First-principles data

Q: What does r²SCAN give for RhTe in contact with β-Ga2O3(001)?
A: The interface energy is 1.65 J/m².

Q: What does r2SCAN with HSE06 band edges give for Ru2Si in contact with GaP(001) (remark: this method failed a lab check: a barrier's change between two contacts on one III–V crystal; this method failed a lab check: a barrier's change between two nitrides or other such compounds on Si or Ge)?
A: The electron barrier is 1.30 eV and the hole barrier is 0.94 eV.

Q: What does r²SCAN give for LaH2 in contact with SiGe(001)?
A: The interface energy is -0.33 J/m².

Q: What does HSE06 + spin-orbit coupling give for a ZnSe/MgS heterostructure, (110) orientation, at the in-plane lattice constant of GaAs?
A: The electron barrier from the first layer into the second is 0.597 eV, the hole barrier from the first layer into the second is 1.617 eV, the calculated first layer's gap is 2.318 eV and the calculated second layer's gap is 4.532 eV.

Task: estimate the r2SCAN+rVV10 result for Bi(0001) in contact with LiCl(110) (remark: this method failed a lab check: a work of adhesion's change between two substrates).
Answer: work of separation 0.21 J/m², work of adhesion (at most twice the metal's surface energy) 0.21 J/m² and contact angle 110 degrees

Q: What does r²SCAN give for Ru on SiGe(110)?
A: The interface energy is 0.43 J/m².

Q: What does r2SCAN+rVV10 give for the Pd7Se4(100)/CuMnAs(001) interface?
A: The work of separation is 2.94 J/m², the shortest distance across is 2.40 Å and the contact potential is 0.32 eV.

As measured, Ag on InP has a Schottky barrier for electrons of 0.54 eV (300 K, n-type) and a Schottky barrier for holes of 0.74 eV ((111) face, 300 K, p-type, chemically etched surface, photoresponse).
Q: What does r2SCAN with HSE06 band edges give for Ag in contact with InP(001) (remark: this method failed a lab check: a barrier's change between two contacts on one III–V crystal; this method failed a lab check: a barrier's change between two nitrides or other such compounds on Si or Ge)?
A: The electron barrier is 0.38 eV and the hole barrier is 0.96 eV.

Task: estimate the r²SCAN result for IrSi in contact with Si(111), with segregated Ti.
Answer: interface energy 0.19 J/m²

Task: estimate the r²SCAN result for a crystalline VN gate electrode on HfO2, with 2 O/nm² at the interface (remark: a learned potential made the glass).
Answer: work function of the parted electrode 4.785 eV and unrelaxed work of separation 2.576 J/m²

Q: What does r2SCAN+rVV10 give for the TiN(100)/Nb3B2(100) interface?
A: The work of separation is 2.26 J/m², the shortest distance across is 2.23 Å and the contact potential is -1.08 eV.

Task: estimate the r2SCAN with HSE06 band edges result for PtTe on BP(001) (remark: this method failed its lab check).
Answer: electron barrier 1.28 eV and hole barrier 0.67 eV

Q: What does r2SCAN+rVV10 give for the rock-salt NbN(100)/GaP(110) interface?
A: The shortest distance across is 2.58 Å and the interface dipole is -1.85 eV.

Task: estimate the r²SCAN result for TaCo2 in contact with diamond(001).
Answer: interface energy 2.85 J/m²

Q: What does r2SCAN+rVV10 give for Ag(001) in contact with AlF3(01−12) (remark: this method failed a lab check: a work of adhesion's change between two substrates)?
A: The work of separation is 0.36 J/m², the work of adhesion (at most twice the metal's surface energy) is 0.36 J/m² and the contact angle is 136 degrees.

Q: What does r2SCAN+rVV10 give for the ZrTe5(010)/BaAu2P4(011) interface (remark: this method failed a lab check: work of separation)?
A: The work of separation is 0.43 J/m².